First-principles data

* am-InGaZnO4, O atom (neighbours Ga at 1.86 Å (which has 4 O), Ga at 1.90 Å (4 O), Ga at 2.00 Å (5 O)), defect-free quenched configuration #4, spectral broadening 1 eV, measured ZnO peak used as the energy calibration standard: LAK with a full core hole on r2SCAN geometries (remark: such values missed their lab check; a learned potential made the glass) rising-edge energy at 0.25 Mb in the O K-edge absorption spectrum 532.65 eV, O K-edge absorption centroid position in the 528–548 eV window 538.89 eV, E_peak (O K-edge XAS, peak 1 of 2) 535.3 eV, O K-edge NEXAFS peak energy (2nd peak out of 2) 537.3 eV